Co7Ni2 in P-31m, (0001) surface, 12.0 Å film / DFT-r2SCAN / work function φ 5.09 eV
Pd2AuSn4 in R-3m, (0001) facet, 9.2 Å film / r2SCAN+rVV10 / work function φ 4.19 eV
Ta4WSe10 in Cm, sheet, 2 layers / rVV10 / work function φ 5.42 eV
IrBiO4, (001) film, about 7 Å thick (on the ordered crystal's own axes), with Sb for the outermost Bi / DFT-PBEsol / work function φ 5.71 eV
Sc2NiAs in Amm2, (010) surface, 3.7 Å film / DFT-r2SCAN / work function φ 3.36 eV
RuPdGa2, (110) film, about 9 Å thick / DFT-PBEsol / work function φ 4.85 eV
ZrTiN2 in I4_1/amd, (001) facet, 8.8 Å film / DFT (LDA) / work function φ 2.71 eV
MoPd2 in R-3m, (0001) facet, 13.5 Å film / DFT-r2SCAN / work function φ 4.18 eV
Ta2WCu, (110) film, about 9 Å thick, with Pt for the outermost Cu / DFT-PBEsol / work function φ 4.91 eV
IrB3 in P-6m2, (11-20) facet, 5.8 Å film / DFT-r2SCAN / work function φ 5.61 eV
CaPd4In2, (100) film, about 12 Å thick (on the ordered crystal's own axes), with Mg for the outermost Ca / HSEsol / work function φ 4.25 eV
NiAuSn6 in C2/m, (110) facet, 9.9 Å film / DFT (LDA) / work function φ 4.46 eV
Y2RhZn6 in P-3m1, (11-20) surface, 5.6 Å film / HSE12s / work function φ 4.00 eV
BaSrPtGe in R3m, (11-20) facet, 8.8 Å film / HSE12s / work function φ 2.68 eV
BaNiGe2 in R-3m, (11-20) surface, 14.2 Å film / DFT-HSE06 / work function φ 3.13 eV
TaNbN in P2_1/m, (010) facet, 9.3 Å film / DFT-PBEsol / work function φ 3.69 eV
AuAg4In, (100) film, about 13 Å thick (on the ordered crystal's own axes) / DFT-r2SCAN / work function φ 4.13 eV
NbPt4Pd2 in C2/m, (110) surface, 10.7 Å film / optPBE-vdW / work function φ 5.29 eV
VPd2Cu, (110) film, about 8 Å thick, with Li for the outermost Cu / DFT-PBEsol / work function φ 4.06 eV
VFe2Pd6 in Fmmm, (010) facet, 11.2 Å film / DFT-PBEsol (remark: doubtful) / work function φ 4.75 eV
V3B3C in Cmcm, (001) surface, 7.4 Å film / DFT-r2SCAN / work function φ 4.52 eV
Rh3Al4 in R-3m, (0001) surface, 13.4 Å film / HISS / work function φ 4.44 eV
Y3Te2Se in I4/mmm, (100) facet, 8.4 Å film / DFT (LDA) / work function φ 3.47 eV
Ir3Rh5 in P4/mmm, (110) facet, 9.5 Å film / HISS / work function φ 5.51 eV